Computed values

Formula & Case & Method & Remark & log10 θ_eq of the intact molecule at 250 °C, neglecting reactions \\
\hline
clean TiN (100) facet & dicobalt hexacarbonyl tert-butylacetylene adsorbed on a full inhibitor layer of aniline (bound by aniline → C6H6N* + ½ H2; 4.5 per nm²), 1.78 nm² periodic slab, gas held at 10 Pa & transition-state theory on r²SCAN+rVV10 & not checked against measurements; with estimated vibrations & -9.9 \\
amorphous WO3 with 4.1 OH per nm² (a model of tungsten's native oxide), carrying the product of O-H* + Ru(acac)2(CO)2 → O-Ru(acac)(CO)2* + Hacac & H2 adsorbed, 1.46 nm² cell, gas at 10 Pa & transition-state theory on rev-vdW-DF2//r²SCAN+rVV10 & not checked against measurements; one patch of a glass that a learned potential made; the precursor's own reaction is doubtful & -8.5 \\